Calculated properties

At the r2SCAN level, BeO2Pb (C222_1) shows a volume of 14.2 Å³ per atom.

According to r2SCAN, LiPtSb (F-43m) has a solar absorptance of a flat surface of 23 %, a −Re(ε)/Im(ε) at a wavelength of 633 nm of 3.37, a reflectance at 633 nm of 86 %, a luminous transmittance in daylight (10 nm film) of 62 % and a variation of reflectance R with polarisation at 633 nm of 0 points.

According to a learned potential, harmonic, on a structure that the potential relaxed and DFT didn't, AgBe2AlS4 (Cm) has a lowest Γ-point optical phonon frequency from a machine-learned potential (negative if imaginary) of -45 cm⁻¹, an ω_max(Γ) (MLIP, no LO-TO splitting) of 658 cm⁻¹, a phonon ω_min over cell-doubling q (ML potential, < 0 if imaginary) of -40 cm⁻¹, an imaginary soft-mode frequency from an ML potential (most negative value, 0 if none) of -45 cm⁻¹ and a maximum phonon frequency (machine-learning potential) of 686 cm⁻¹.

At the r2SCAN level, ClN3Na2 (R-3m) shows a highest Γ-point phonon frequency without LO–TO splitting of 2198 cm⁻¹, a position of the strongest Raman peak between 120 and 400 cm⁻¹ of 164 cm⁻¹, a scattering efficiency S of the strongest band at Raman shifts from 120 to 400 cm⁻¹ of 60.6 10⁻⁹ per cm and steradian, a total Raman scattering efficiency in the 120–400 cm⁻¹ range (excluding LO modes) of 66.3 10⁻⁹ per cm and steradian and an area of the most intense Raman band in the 120–400 cm⁻¹ range as a percentage of the full-spectrum area of 9 %.

According to r²SCAN, of the electrons alone, at long wavelengths, Ga2S6SiSn (P1) has a double refraction of 0.143 and a RI of 2.415.

According to r²SCAN+rVV10, Rb2HfAs2 (Ibam) has a calculated direct gap E_g^dir of 0.98 eV.

According to r2SCAN, AlH6La (R-3m) has a calculated direct gap E_g^dir of 3.50 eV.

According to r²SCAN+rVV10, NaO8Pa3 (Cmmm) has a total (electronic + ionic) dielectric constant of 22.1.